Computed values

a-InGaZnO4, O atom (of a hydroxyl; neighbours Zn at 1.99 Å (which has 4 O), In at 2.18 Å (6 O), Zn at 2.31 Å (5 O); H at 0.978 Å; 0.98 Å from the defect) at interstitial H (charge +1; as a hydroxyl; nearest metals Zn at 2.3 Å, In at 2.5 Å, Zn at 2.6 Å, Ga at 2.6 Å and Zn at 2.8 Å) by LAK ΔSCF on r2SCAN geometries (remark: a learned potential made the glass; without the cell's charged background, about 0.2 eV higher per unit of positive charge) → ΔBE(O 1s) relative to the O mean in the defect-free film 1.38 eV